Computed values

formula; space group; case; method; remark; result
monoclinic hafnium dioxide; P21/c; complex formed by substitutional tungsten on the hafnium site and the oxygen self-interstitial (W_Hf–O_i), charge -1, spin 1/2, about C1 symmetry, nucleus: Hf with 7 O at 2.03 to 2.32 Å, 3.4 Å from the atom with the most spin, mean of 2 alike; PBEsol on HSE06 geometries; -; spin density integrated over the atom's Voronoi cell 0.003 electrons
bare α-quartz SiO2(0001), closed by siloxane bridges; -; "C atom (in C9H24HfN3; bonded to 3 H and N; one of 3 alike) of the adsorbed product of the step Hf(NEtMe)4 → Hf(NEtMe)3* + NEtMe*, coverage 0.70 per nm²"; PBEsol ΔSCF on r²SCAN+rVV10 geometries; "not checked against measurements; the product may have lower forms"; carbon 1s core-electron binding-energy shift relative to C bonded to 3 H and N in gaseous Hf(NEtMe)4, averaged over 4 such atoms 0.28 eV
reaction 1/2 [RhCl(CO)2]2(g) + 1/2 chd(g) → Rh(s) + 1/2 C6H6(g) + 2 CO(g) + HCl(g); -; chd: 1,3-cyclohexadiene; RPBE//rev-vdW-DF2; this method missed its lab check, putting depositions too far uphill; ΔG_rxn (200 °C, each gas at 1 bar) -0.26 eV
bare monoclinic ZrO2(-111); -; reaction TiCl4 → TiCl3* + Cl* (dissociative adsorption), simulation cell of area 1.33 nm²; r²SCAN+rVV10; -; "saddle-point distance R(Ti···O) of the bond formed in the reaction 1.78 Å; saddle-point distance R(Cl···Zr) of the bond formed in the reaction 2.51 Å; saddle-point distance R(Ti···Cl) of the bond broken in the reaction 3.58 Å"
PH3 on fluorinated α-Al2O3(0001) (5.1 terminal and 5.1 bridging F per nm²); -; molecular adsorption, coverage 0.73 nm⁻²; HSE06-D3//r²SCAN+rVV10; not checked against measurements; adsorption energy (negative if bound) -0.78 eV